Simulation summary

BiAuO$_2$ (space group P6$_3$/mmc, no. 194)
functional: r2SCAN
hole mass (in the ab plane): 2.4 m_e
hole mass (along c): 0.83 m_e